LAK on r2SCAN geometries predicts that an H atom (neighbours Ga at 1.60 Å (which has 2 O), In at 2.02 Å (5 O); nearest O at 2.36 and 2.43 Å) at an O vacancy with one H 2.4 Å away (charge -1; as H on metal; the missing O was bonded to 1 In and 2 Ga; the metals nearest to the vacant site are Ga at 1.3 Å, In at 1.9 Å, Ga at 2.2 Å, Ga at 3.6 Å and In at 3.6 Å) in amorphous In-Ga oxide (In:Ga = 1:1) (remark: such values missed their lab check, which had only other elements; a learned potential made the glass; metals trap two of the electrons, and in HSE06 such forms are almost never as stable as charge +1) has a nuclear quadrupole coupling constant C_Q of ²H of 0.096 MHz and an EFG tensor asymmetry of 0.05. LAK on r2SCAN geometries predicts that an H atom (neighbours In at 1.83 Å (which has 5 O), In at 2.08 Å (5 O); nearest O at 2.53 and 2.79 Å) at an O vacancy holding two H (charge 0; as two H on metals; the missing O was bonded to 2 Ga and 1 Zn; nearest metals Ga at 1.6 Å, Ga at 2.1 Å, Zn at 2.1 Å, Ga at 3.2 Å and In at 3.5 Å) in In-Ga-Zn oxide (amorphous, 10:1:1 metal atomic ratio) (remark: such values missed their lab check, which had only other elements; a learned potential made the glass; includes a lasting rearrangement of the glass) has a nuclear quadrupole coupling constant C_Q of ²H of 0.064 MHz and an EFG tensor asymmetry of 0.09. HSE06 on r2SCAN geometries gives an H atom (of a hydroxyl; nearest O at 1.053 and 1.44 Å; its O has Ga at 1.85 Å (which has 4 O), Ga at 1.87 Å (4 O)) at interstitial H (charge +1; as a hydroxyl; nearest metals Ga at 2.2 Å, Ga at 2.4 Å, Ga at 2.6 Å, Ga at 3.1 Å and Zn at 3.3 Å) in a-Ga-Zn-O (cation ratio Ga:Zn = 2:1) (remark: such values missed their lab check, which had only other elements; a learned potential made the glass) a nuclear quadrupole coupling constant C_Q of ²H of 0.105 MHz and an EFG tensor asymmetry of 0.19. r2SCAN gives an H atom (neighbours Zn at 1.68 Å (which has 3 O), In at 1.99 Å (4 O); nearest O at 2.80 and 2.90 Å) at an O vacancy holding one H (charge -1; as H on metal; the missing O was bonded to 3 In and 1 Zn; nearest metals In at 1.7 Å, Zn at 1.7 Å, In at 2.1 Å, In at 2.5 Å and Ga at 3.6 Å) in amorphous form of InGaZnO$_{4}$ (remark: such values missed their lab check, which had only other elements; a learned potential made the glass; it may ionize in a larger cell; metals trap two of the electrons, and in HSE06 such forms are almost never as stable as charge +1) a nuclear quadrupole coupling constant C_Q of ²H of 0.045 MHz and an EFG tensor asymmetry of 0.52. LAK on r2SCAN geometries predicts that an H atom (of a hydroxyl; nearest O at 0.993 and 1.69 Å; its O has Zn at 2.01 Å (which has 3 O), In at 2.12 Å (5 O), In at 2.62 Å (7 O)) at an O vacancy holding two H (charge +2; as one H on metal and a hydroxyl; the missing O was bonded to 1 In and 3 Zn; nearest metals Zn at 1.9 Å, Zn at 2.0 Å, In at 2.2 Å, Zn at 2.2 Å and Zn at 2.8 Å) in a-In-Zn-O (cation ratio In:Zn = 1:2) (remark: such values missed their lab check, which had only other elements; a learned potential made the glass) has a nuclear quadrupole coupling constant C_Q of ²H of 0.205 MHz and an EFG tensor asymmetry of 0.08. r2SCAN predicts that an H atom (of a hydroxyl; nearest O at 0.995 and 1.73 Å; its O has Zn at 2.09 Å (which has 4 O), In at 2.16 Å (6 O), In at 2.32 Å (5 O)) at interstitial H (charge +1; as a hydroxyl; nearest metals Zn at 2.5 Å, Zn at 2.5 Å, In at 2.7 Å, In at 2.7 Å and In at 2.7 Å) in amorphous In-Ga-Zn oxide (In:Ga:Zn = 1:1:2) (remark: such values missed their lab check, which had only other elements; a learned potential made the glass; includes a lasting rearrangement of the glass) has a nuclear quadrupole coupling constant C_Q of ²H of 0.204 MHz and an EFG tensor asymmetry of 0.07. r2SCAN gives an H atom (of a hydroxyl; nearest O at 0.988 and 1.72 Å; its O has Ga at 1.92 Å (which has 5 O), Ga at 1.94 Å (4 O)) at an O vacancy holding two H (charge +2; as one H on metal and a hydroxyl; the missing O was bonded to 3 Ga; nearest metals Ga at 1.9 Å, Ga at 2.0 Å, Ga at 2.1 Å, Zn at 3.0 Å and Ga at 3.1 Å) in amorphous Ga-Zn oxide (Ga:Zn = 5:1) (remark: such values missed their lab check, which had only other elements; a learned potential made the glass) a nuclear quadrupole coupling constant C_Q of ²H of 0.220 MHz and an EFG tensor asymmetry of 0.11. LAK on r2SCAN geometries gives an H atom (of a hydroxyl; nearest O at 0.971 and 2.47 Å; its O has Ga at 2.18 Å (which has 5 O), In at 2.21 Å (6 O), In at 2.45 Å (4 O)) at interstitial H (charge -1; as a hydroxyl; nearest metals Ga at 2.5 Å, In at 2.7 Å, Ga at 2.9 Å, In at 2.9 Å and Ga at 3.1 Å) in amorphous In-Ga-Zn oxide (In:Ga:Zn = 2:3:1) (remark: such values missed their lab check, which had only other elements; a learned potential made the glass; metals trap two of the electrons, and in HSE06 such forms are almost never as stable as charge +1) a nuclear quadrupole coupling constant C_Q of ²H of 0.292 MHz and an EFG tensor asymmetry of 0.02.